Calculated properties

CuYOSe (P4/nmm, no. 129), (101) face, Y-terminated, with CuO beneath; r²SCAN; filled surface-state position with respect to the VB maximum: 0.24 eV; depth of empty surface states below the conduction band minimum: 0.18 eV; isotropic surface stress f (tensile positive): 0.2 N/m
α-quartz SiO2 (P3221), As on Si's site next to interstitial F; HSE06 (remark: the host may rearrange around As_Si–F_i(-2); F_i can rearrange into a lower defect); pairing energy (positive if bound) for (As_Si-F_i)[2-] from As_Si[1-] + F_i[1-]: -0.47 eV
YAB (YAl3B4O12), point defect Zr_Y; r²SCAN with HSE06 band edges; E(2-/3-) - E_VBM: 7.21 eV; E_CBM - E(2-/3-): 0.15 eV
Aurivillius-phase Nb2Bi2SrO9 (Cmc21, no. 36), (110) face, O-terminated, with Bi, O and NbO beneath; r²SCAN; computed E_g,surf: 2.05 eV
1T-PtS2 (P-3m1, no. 164), point defect N_S; r²SCAN+rVV10 with HSE06 band edges; E(0/1-) - E_VBM: 0.81 eV; E_CBM - E(0/1-): 0.41 eV
Bi6ZnO7(PO4)2 (C2), F on O's site, site 4c at 0.07 0.91 0.71; HSE06; E(1+/1-) - E_VBM: 3.66 eV; E_CBM - E(1+/1-): 0.39 eV
InZn2CuSe4 (I-42m, no. 121), point defect H_i; r²SCAN with HSE06 band edges (remark: further charges may be stable); free-to-bound emission linewidth at 300 K (hole capture in charge state -1): 0.43 eV
MgCaGe2O6 (C2/c, no. 15), (110) face, O-terminated, with Mg beneath, from the bulk band edges; r²SCAN; ionization energy: 7.65 eV
WMoS4 (Amm2), (010) surface, ending in 2 S over WMo, from the bulk band edges; r²SCAN+rVV10; conduction band minimum below the vacuum level: 4.32 eV
Sr2PO3N (Pnma, no. 62), point defect La_Sr, Wyckoff position 4c at (0.01, 0.25, 0.2), growth conditions giving the defect its lowest formation energy; r²SCAN with HSE06 band edges (remark: further charges may be stable); defect formation energy at mid-gap: 0.16 eV
Sr3(BO3)P (P63/mmc), (10-11) surface, ending in half a plane of P over Sr; r²SCAN; surface formation energy: 1.04 J/m^2
2H-WSe2 (P63/mmc, no. 194), point defect Zn_W; r²SCAN+rVV10 with HSE06 band edges (remark: further charges may be stable); zero-phonon energy for hole capture at a centre of charge -2: 1.10 eV; Franck–Condon shift for hole capture at charge -2: 0.04 eV; PL peak position for radiative hole capture by the -2 charge state: 1.06 eV; free-to-bound emission linewidth at 300 K (hole capture in charge state -2): 0.11 eV